Compound & System & Functional & Remark & Harmonic wavenumber (intensity-weighted mean) [cm-1] \\
\hline
α-cristobalite SiO2(101) with 4.9 single silanols per nm² & band of the bend of OH bonded to Hf and Si (mixed with the Si-O stretch of OH bonded to Si; bend of OH bonded to Si; the higher in wavenumber of 2 such; 2 modes per cell) at the reacting site before the step Hf-O-H* + ZnEt2 → Hf-O-ZnEt* + C2H6 (earlier: HfCl4 binds at O-H and loses Cl as HCl, then H2O replaces the grafted group's Cl with OH, releasing HCl (three times)), 1.6 nm² cell & DFT (PBEsol) & such values missed their lab check in r2SCAN+rVV10 & 973 \\